Within r2SCAN+rVV10, an O atom (in ClMoO; bonded to Mo, and to 3 Mo of the surface) of reacted MoOCl4 (split into ClMoO (on Mo) and 3 × Cl (on Mo)) on clean (110) surface of molybdenum (coverage 0.89 per nm²) (remark: other products may be lower) is found to have an O–Mo bond length of 2.08 Å, a shortest O–Mo_surf bond distance of 2.11 Å, a distance from O to the farthest surface Mo atom bonded to it of 2.19 Å and a vertical distance above the highest heavy atom of the adsorbate-free surface of 1.4 Å.
An O atom (in Cl2MoO; bonded to Mo) of the adsorbed product of the step O-MoOCl3* + H → O-MoOCl2* + HCl (earlier: MoOCl4 binds at O-H and loses Cl as HCl) on α-cristobalite SiO₂(101) surface with 4.9 single silanol groups per nm² (coverage 0.61 per nm²) was studied in r2SCAN+rVV10 (remark: the product may have lower forms), where its O–Mo bond length equals 1.66 Å and its vertical distance above the highest heavy atom of the adsorbate-free surface equals 2.2 Å.
Within r2SCAN+rVV10, an O atom (bonded to Mo, and to Ti of the surface; accepting an H bond from O) of intact adsorbed MoOCl4 on fully oxygen-covered TiN(111), with the O adatoms extending the N sublattice and a third of them carrying H (coverage 1.08 per nm²) (remark: an idealized termination; a bond of the surface opens) is found to have an O–Mo bond length of 1.87 Å, a bond length between adsorbate O and surface Ti of 1.91 Å, a H···A distance as acceptor A in O–H···A of 1.61 Å and a vertical distance above the highest heavy atom of the adsorbate-free surface of 2.0 Å.
An O atom (in ClMoO2; bonded to Mo, and to Si of the surface) of the adsorbed product of the step MoO2Cl2 → MoO2Cl* + Cl* on bare Si(100), with buckled dimers (p(2×2)) (coverage 0.85 per nm²) was studied in r2SCAN+rVV10 (remark: the product may have lower forms), where its O–Mo bond length equals 1.91 Å, its bond length between adsorbate O and surface Si equals 1.67 Å and its vertical distance above the highest heavy atom of the adsorbate-free surface equals 1.2 Å.